the conversion of adsorbed Ta(N(CH3)2)5(NH3) into adsorbed Ta(N(CH3)2)5(NH2) plus adsorbed H on the N-terminated (10-11) surface of ε-TaN was studied in r²SCAN+rVV10//rev-vdW-DF2 (remark: this method puts whole depositions too far uphill), where its reaction energy (each species adsorbed separately) equals -2.37 eV.
An ordered monolayer of the carboxylic acid C8H8O2 (R-COOH → RCOO* + ½ H2, R = benzyl) on adsorbate-free Cu(111) surface (5.21 molecules per nm², 2 per cell) was studied in rev-vdW-DF2, where its mean number of bonds to the surface equals 2 per molecule and its mean bond length from the molecule's O to the surface's Cu equals 2.01 Å.
Within RPBE//rev-vdW-DF2, the step in which adsorbed Ti(CH3)Cl3 and adsorbed AlH3 react to give adsorbed Ti(CH3)Cl2 and adsorbed AlH3Cl on Al-terminated Al3Ti(110) (remark: this method puts whole depositions too far uphill) is found to have a reaction energy (each species adsorbed separately) of 0.14 eV.
Within r²SCAN+rVV10, an O vacancy near the interface between monoclinic HfO2(001) and amorphous SiO2, HfO2 on top (0.5 Å into the monoclinic HfO2 from interface 2, total charge 0, reaction: the O vacancy + H2 → 2 H on its cations) (remark: one path at one site in one model; the start is hardly a minimum; not checked against measurements) is found to have an energy of the initial state relative to the neutral site alone and H2 in the gas of 1.32 eV.
B on Mg's site next to Ti on Mg's site in MgO (Fm-3m) (charge +1, C1 symmetry, local vibrational mode: the 3rd highest of 4, mostly of atoms other than the defect's B) was studied in r2SCAN (remark: its lab check passed, but had no case like this), where its isotope shift of the harmonic wavenumber (¹⁰B in place of ¹¹B at the defect's B) equals 1.8 cm-1.
K incorporated on the Mg sublattice (K_{Mg}) in ordered Mg0.5Zn0.5O (Pmc21) (an ordered alloy) was studied in HSE06, where its distance from the K atom to its nearest neighbour, O (charge +1) equals 2.37 Å, its displacement of the K atom from the lattice site (charge +1) equals 0.18 Å, its distance from the K atom to its nearest neighbour, O (charge 0) equals 2.39 Å, its displacement of the K atom from the lattice site (charge 0) equals 0.19 Å, its distance from the K atom to its nearest neighbour, O (charge -1) equals 2.40 Å and its displacement of the K atom from the lattice site (charge -1) equals 0.17 Å.
Within r²SCAN molecular dynamics, the recoil ejection of ZrBr2 from the surface of m-ZrO2(-111) surface, modified from bare by replacing O with 2 Br (5.3 nm⁻²) (kick along the outward normal to the group ZrBr2 as a whole, which has 2 Zr-O and 2 Zr-Br bonds to the surface and whose Zr lies 1.93 Å below the highest atom, 1.33 nm² cell at 0 K, one trajectory after a recoil of 12.04 eV, the departing fragment being the kicked atoms with any ligands that hung on them, less any that have broken away) (remark: may be off, as the trajectory didn't conserve energy well) is found to have a kinetic energy of the departing fragment along the normal (at 16.96 fs) of 10.89 eV, a kinetic energy of the departing fragment along the normal (at 34.95 fs) of 8.97 eV, a kinetic energy of the departing fragment along the normal (at 55.49 fs) of 7.11 eV, a kinetic energy of the departing fragment along the normal (at 79.11 fs) of 6.57 eV, a kinetic energy of the departing fragment along the normal (at 103.11 fs) of 4.12 eV and a kinetic energy of the departing fragment along the normal (at 132.22 fs) of 3.43 eV.
Within r²SCAN with a full core hole, an O atom (neighbours Ga at 1.86 Å (which has 5 O), In at 2.09 Å (5 O), In at 2.19 Å (6 O)) in amorphous In-Ga oxide (In:Ga = 1:1) (defect-free, quenched sample 5, 1 eV broadening, energy scale calibrated to ZnO's measured peak) (remark: not checked against measurements; a learned potential made the glass) is found to have a peak cross-section of the O K-edge absorption (1st of 3 peaks) of 0.88 Mb, a peak cross-section of the O K-edge absorption (2nd of 3 peaks) of 0.73 Mb and a peak cross-section of the O K-edge absorption (3rd of 3 peaks) of 0.80 Mb.
The reaction O(surface) + 2 HF(g) → 2 F(surface) + H2O(g) on rutile SnO2 with 3.1 substitutions per nm² (2 F for one O) on its originally clean (110) facet (1.29 nm² cell) was studied in HSE06//r²SCAN+rVV10 (remark: not checked against measurements; sensitive to the slab's thickness), where its mean reaction energy (from zero up to this coverage) equals -1.74 eV and its mean reaction energy (from 2.3 per nm² up to this coverage) equals -1.35 eV.
Within r2SCAN, Mo_Ni at the (101) twin boundary of MnP-type NiSi (substituting on the most open Ni site, one solute atom per 1.01 nm²) (remark: not checked against measurements) is found to have a segregation energy from a substitutional site in bulk NiSi (negative if bound) of -0.23 eV.
A Sr–W defect pair (Sr_{Hf}–W_{Hf}) in ordered Hf0.5Zr0.5O2 (Pc) (an ordered alloy, in its lowest form at each charge) was studied in r2SCAN (remark: the supercell may bias an open shell's anisotropy; not checked against measurements), where its lowest principal value of the elastic dipole (positive if it expands the crystal) (charge -2, Fermi level at the valence band top) equals 11.4 eV, its middle principal value of the elastic dipole (positive if it expands the crystal) (charge -2, Fermi level at the valence band top) equals 17.9 eV and its highest principal value of the elastic dipole (positive if it expands the crystal) (charge -2, Fermi level at the valence band top) equals 23.5 eV.
The etch step (*N)SiF3 + HF(g) + H2O(g) → *NH + H2O(g) + SiF4(g) (HF breaking the last Si-N back bond, with H2O as the proton's relay; once the site has reacted with 2 HF) on β-Si3N4(0001) with 6.0 F and 6.0 NH per nm² (1.50 nm² cell) was studied in transition-state theory on rev-vdW-DF2//r²SCAN+rVV10 (remark: r2SCAN+rVV10 missed its lab check on barriers), where its log10 of the rate constant of crossing the barrier in s⁻¹ (from the adsorbed state, 25 °C) equals -8.0, its log10 of the rate constant of crossing the barrier in s⁻¹ (from the adsorbed state, 250 °C) equals -0.2 and its log10 of the rate constant of crossing the barrier in s⁻¹ (from the adsorbed state, 600 °C) equals 3.9.